H_i in a-Ga-Zn-O (Ga:Zn = 1:2), charge -1, with H bonded to Zn at 1.60 Å, Zn at 1.97 Å, and 2.40 Å from the nearest O / DFT (r2SCAN) (remark: a learned potential made the glass; this method's wavenumbers just missed their lab check) / highest harmonic wavenumber of H: 1648 cm-1 / Bader charge of H: -0.46 e
CH₂C(C)CC(CH)CH₂ on the (101̄5) surface of ruthenium / r²SCAN+rVV10//rev-vdW-DF2 (remark: the same calculation in rev-vdW-DF2 missed its lab check) / formation energy (against CH4(g) and H2(g)): 6.67 eV
amorphous 1:3:2 indium-gallium-zinc oxide, O atom (bonded to 2 In and 2 Ga; 3.56 Å from the defect) at interstitial H (charge +1; as a hydroxyl; nearest metals Ga at 2.5 Å, Zn at 2.7 Å, In at 2.8 Å, Ga at 3.4 Å and Ga at 3.4 Å) / DFT (r2SCAN) (remark: such values missed their lab check; a learned potential made the glass) / quadrupole coupling C_Q of ¹⁷O: -2.33 MHz / field-gradient asymmetry η: 0.52
Si(001) 2×1 surface, H-terminated away from the reaction site, with one C atom immediately beneath the site, reaction SiHCl3(g) → SiHCl2* + Cl* (dissociative adsorption) at the two atoms of one dimer (bare Si and bare Si), 2.36 nm² cell / HSE06-D3(BJ)//r²SCAN+rVV10 (remark: r2SCAN+rVV10 missed its lab check on barriers) / activation barrier (from the adsorbed state): 0.09 eV / transition-state energy (relative to the separated reactants): -0.50 eV / reverse barrier: 2.37 eV / overall barrier (largest rise from any state to a later one): 0.09 eV